Simulation summary

Q: What does r²SCAN give for double perovskite La2NiO6Os?
A: The magnetic moment is 0.00 μB per atom.